Relaxed structures from a DFT study of ZnO (P63mc); wurtzite structure, in compression along [0001]

They can include metastable forms, forms that only their symmetry keeps from distorting, and reference structures, such as a clean host or a free molecule. Many lattices were held, and may come from another functional.

The crystal (ZnO), relaxed in r2SCAN with its compressive strain held at 0.8% and its other strains free:
{"group": "P6_3mc", "cell": {"a": 3.249, "c": 5.175}, "sites": [["O", "2b", "1/3", "2/3", 0.3798], ["Zn", "2b", "1/3", "2/3", 0.9972]]}

The crystal (ZnO), relaxed in r2SCAN with its compressive strain held at 2% and its other strains free:
{"group": "P6_3mc", "cell": {"a": 3.262, "c": 5.112}, "sites": [["O", "2b", "1/3", "2/3", 0.3822], ["Zn", "2b", "1/3", "2/3", 0.9948]]}

The crystal (ZnO), relaxed in r2SCAN with its compressive strain held at 4% and its other strains free:
{"group": "P6_3mc", "cell": {"a": 3.285, "c": 5.008}, "sites": [["O", "2b", "1/3", "2/3", 0.3863], ["Zn", "2b", "1/3", "2/3", 0.9907]]}

The crystal (ZnO), relaxed in r2SCAN with its compressive strain held at 6% and its other strains free:
{"group": "P6_3mc", "cell": {"a": 3.308, "c": 4.904}, "sites": [["O", "2b", "1/3", "2/3", 0.3909], ["Zn", "2b", "1/3", "2/3", 0.9861]]}

The crystal (ZnO), relaxed in r2SCAN with its compressive strain held at 10% and its other strains free:
{"group": "P6_3mc", "cell": {"a": 3.358, "c": 4.695}, "sites": [["O", "2b", "1/3", "2/3", 0.4025], ["Zn", "2b", "1/3", "2/3", 0.9745]]}

The crystal (ZnO), relaxed in r2SCAN with its compressive strain held at 12% and its other strains free:
{"group": "P6_3mc", "cell": {"a": 3.387, "c": 4.591}, "sites": [["O", "2b", "1/3", "2/3", 0.4108], ["Zn", "2b", "1/3", "2/3", 0.9662]]}

The crystal (ZnO), relaxed in r2SCAN with its compressive strain held at 8.8% and its other strains free:
{"group": "P6_3mc", "cell": {"a": 3.343, "c": 4.758}, "sites": [["O", "2b", "1/3", "2/3", 0.3987], ["Zn", "2b", "1/3", "2/3", 0.9783]]}

The crystal (ZnO), relaxed in r2SCAN with its compressive strain held at 8% and its other strains free:
{"group": "P6_3mc", "cell": {"a": 3.332, "c": 4.799}, "sites": [["O", "2b", "1/3", "2/3", 0.3962], ["Zn", "2b", "1/3", "2/3", 0.9808]]}

The crystal (ZnO), relaxed in PBEsol with its compressive strain held at 0.8% and its other strains free:
{"group": "P6_3mc", "cell": {"a": 3.24, "c": 5.175}, "sites": [["O", "2b", "1/3", "2/3", 0.3794], ["Zn", "2b", "1/3", "2/3", 0.9976]]}

The crystal (ZnO), relaxed in PBEsol with its compressive strain held at 2% and its other strains free:
{"group": "P6_3mc", "cell": {"a": 3.253, "c": 5.113}, "sites": [["O", "2b", "1/3", "2/3", 0.3816], ["Zn", "2b", "1/3", "2/3", 0.9954]]}

The crystal (ZnO), relaxed in PBEsol with its compressive strain held at 4% and its other strains free:
{"group": "P6_3mc", "cell": {"a": 3.275, "c": 5.008}, "sites": [["O", "2b", "1/3", "2/3", 0.3857], ["Zn", "2b", "1/3", "2/3", 0.9913]]}

The crystal (ZnO), relaxed in PBEsol with its compressive strain held at 6% and its other strains free:
{"group": "P6_3mc", "cell": {"a": 3.299, "c": 4.904}, "sites": [["O", "2b", "1/3", "2/3", 0.3903], ["Zn", "2b", "1/3", "2/3", 0.9867]]}

The crystal (ZnO), relaxed in PBEsol with its compressive strain held at 8% and its other strains free:
{"group": "P6_3mc", "cell": {"a": 3.324, "c": 4.8}, "sites": [["O", "2b", "1/3", "2/3", 0.3956], ["Zn", "2b", "1/3", "2/3", 0.9814]]}

The crystal (ZnO), relaxed in PBEsol with its compressive strain held at 10% and its other strains free:
{"group": "P6_3mc", "cell": {"a": 3.349, "c": 4.695}, "sites": [["O", "2b", "1/3", "2/3", 0.4019], ["Zn", "2b", "1/3", "2/3", 0.9751]]}

The crystal (ZnO), relaxed in PBEsol with its compressive strain held at 12% and its other strains free:
{"group": "P6_3mc", "cell": {"a": 3.377, "c": 4.591}, "sites": [["O", "2b", "1/3", "2/3", 0.4098], ["Zn", "2b", "1/3", "2/3", 0.9672]]}

The crystal (ZnO), relaxed in PBEsol with its compressive strain held at 11% and its other strains free:
{"group": "P6_3mc", "cell": {"a": 3.363, "c": 4.643}, "sites": [["O", "2b", "1/3", "2/3", 0.4054], ["Zn", "2b", "1/3", "2/3", 0.9716]]}

The crystal (ZnO), relaxed in PBEsol with its compressive strain held at 10.5% and its other strains free:
{"group": "P6_3mc", "cell": {"a": 3.356, "c": 4.669}, "sites": [["O", "2b", "1/3", "2/3", 0.4036], ["Zn", "2b", "1/3", "2/3", 0.9734]]}

The crystal (ZnO), relaxed in PBEsol with its compressive strain held at 9.17% and its other strains free:
{"group": "P6_3mc", "cell": {"a": 3.338, "c": 4.739}, "sites": [["O", "2b", "1/3", "2/3", 0.3992], ["Zn", "2b", "1/3", "2/3", 0.9778]]}

The crystal (ZnO), relaxed in RPBE with its compressive strain held at 0.8% and its other strains free:
{"group": "P6_3mc", "cell": {"a": 3.328, "c": 5.313}, "sites": [["O", "2b", "1/3", "2/3", 0.3794], ["Zn", "2b", "1/3", "2/3", 0.9976]]}

The crystal (ZnO), relaxed in RPBE with its compressive strain held at 2% and its other strains free:
{"group": "P6_3mc", "cell": {"a": 3.34, "c": 5.248}, "sites": [["O", "2b", "1/3", "2/3", 0.3814], ["Zn", "2b", "1/3", "2/3", 0.9956]]}

The crystal (ZnO), relaxed in RPBE with its compressive strain held at 4% and its other strains free:
{"group": "P6_3mc", "cell": {"a": 3.361, "c": 5.141}, "sites": [["O", "2b", "1/3", "2/3", 0.385], ["Zn", "2b", "1/3", "2/3", 0.992]]}

The crystal (ZnO), relaxed in RPBE with its compressive strain held at 6% and its other strains free:
{"group": "P6_3mc", "cell": {"a": 3.384, "c": 5.034}, "sites": [["O", "2b", "1/3", "2/3", 0.3893], ["Zn", "2b", "1/3", "2/3", 0.9877]]}

The crystal (ZnO), relaxed in RPBE with its compressive strain held at 8% and its other strains free:
{"group": "P6_3mc", "cell": {"a": 3.408, "c": 4.927}, "sites": [["O", "2b", "1/3", "2/3", 0.3941], ["Zn", "2b", "1/3", "2/3", 0.9829]]}

The crystal (ZnO), relaxed in RPBE with its compressive strain held at 12% and its other strains free:
{"group": "P6_3mc", "cell": {"a": 3.461, "c": 4.713}, "sites": [["O", "2b", "1/3", "2/3", 0.4068], ["Zn", "2b", "1/3", "2/3", 0.9702]]}

The crystal (ZnO), relaxed in RPBE with its compressive strain held at 11% and its other strains free:
{"group": "P6_3mc", "cell": {"a": 3.446, "c": 4.766}, "sites": [["O", "2b", "1/3", "2/3", 0.4029], ["Zn", "2b", "1/3", "2/3", 0.9741]]}

The crystal (ZnO), relaxed in RPBE with its compressive strain held at 10% and its other strains free:
{"group": "P6_3mc", "cell": {"a": 3.433, "c": 4.82}, "sites": [["O", "2b", "1/3", "2/3", 0.3998], ["Zn", "2b", "1/3", "2/3", 0.9772]]}
